Crystal	Symmetry	Method	Result
NiCu5Ge2	Pbam	DFT (r2SCAN)	nearest neighbours (Ni–Ge) 2.49 Å; nearest neighbours (Cu–Cu) 2.54 Å
Bi6O7Cl3F	Pnma	DFT (r2SCAN)	nearest neighbours (Bi–O) 2.14 Å; nearest neighbours (Bi–F) 2.33 Å; nearest neighbours (Bi–Cl) 3.11 Å
Rh3CuIn2	P4/mmm	DFT (r2SCAN)	nearest neighbours (Rh–Cu) 2.62 Å; nearest neighbours (Rh–In) 2.72 Å
CaPd5Au6	Cmmm	DFT (r2SCAN)	nearest neighbours (Pd–Au) 2.78 Å; nearest neighbours (Ca–Au) 2.93 Å
RbCrP2Se3S4	C2	r²SCAN+rVV10	nearest neighbours (P–S) 2.01 Å; nearest neighbours (P–Se) 2.19 Å; nearest neighbours (Cr–S) 2.43 Å; nearest neighbours (Rb–S) 3.48 Å
RbTc2F11	Ibam	DFT (r2SCAN)	nearest neighbours (Tc–F) 1.85 Å; nearest neighbours (Rb–F) 2.93 Å
PtSbP	P21/c	DFT (r2SCAN)	nearest neighbours (Pt–P) 2.41 Å; nearest neighbours (Sb–P) 2.53 Å
V3Ir4Al8	Pm-3m	DFT (r2SCAN)	nearest neighbours (Ir–Al) 2.58 Å; nearest neighbours (V–Al) 2.63 Å
Ga2SnI6	R3	r²SCAN+rVV10	nearest neighbours (Ga–Ga) 2.38 Å; nearest neighbours (Ga–I) 2.61 Å; nearest neighbours (Sn–I) 3.22 Å
Cs3Ta(O2)4 (cesium tetraperoxotantalate)	I-42m	DFT (r2SCAN)	nearest neighbours (O–O) 1.49 Å; nearest neighbours (Ta–O) 2.00 Å; nearest neighbours (Cs–O) 2.98 Å
Pd3Cu6Au	P21/m	DFT (r2SCAN)	nearest neighbours (Cu–Cu) 2.54 Å; nearest neighbours (Pd–Cu) 2.54 Å; nearest neighbours (Cu–Au) 2.58 Å
PdZn3	Pmmn	DFT (r2SCAN)	nearest neighbours (Zn–Zn) 2.62 Å; nearest neighbours (Pd–Zn) 2.64 Å
Hg2In3TiCl6	C2/m	r²SCAN+U+rVV10	nearest neighbours (Ti–Cl) 2.42 Å; nearest neighbours (Hg–In) 2.74 Å
BiCl3 (bismuth chloride)	Pnma	r²SCAN+rVV10	nearest neighbours (Bi–Cl) 2.52 Å
Ca2CeThN4	P2/m	DFT (r2SCAN)	nearest neighbours (Ce–N) 2.43 Å; nearest neighbours (Th–N) 2.47 Å; nearest neighbours (Ca–N) 2.61 Å
CeBiNpN2	I4mm	DFT (r2SCAN)	nearest neighbours (Np–N) 2.22 Å; nearest neighbours (Ce–N) 2.29 Å; nearest neighbours (Ce–Bi) 3.62 Å